Simulation summary

When a sheet of PdSeO3 is calculated with BLYP, the EA is 4.1 eV. When SiGe (001) in Pnnm, #58 (H-terminated 7.9 Å slab) is calculated with r2SCAN meta-GGA, the EA is 3.3 eV. When Ag2ZnIn2S5 (010) in Cm, #8 (thickness t = 6.0 Å) is calculated with PBEsol+D3, the EA is 4.8 eV. We ran r2SCAN meta-GGA on CdSiN2 (110) in I-42d, #122 (thickness t = 16.9 Å) and found that its EA is 3.9 eV. When a 2D sheet of TlF in Pbcm, #57 (2-layer-thick film) is calculated with HSE06@PBE, the EA is 2.3 eV. We ran HSE06 hybrid DFT on HgTlCl (100) in P4/nmm, #129 (thickness t = 4.4 Å) and found that its EA is 2.7 eV. When the (11-20) surface of NaLuPo2 in R-3m (8.8 Å film) is calculated with r2SCAN meta-GGA, the EA is 3.0 eV. We ran DFT (PBEsol) on Rb2Au2SeTe (010) in Amm2, #38 (thickness t = 3.5 Å) (remark: doubtful: the cells may differ in a second way, such as a distortion that only some of them made, so their differences needn't come from the stated change) and found that its EA is 2.7 eV.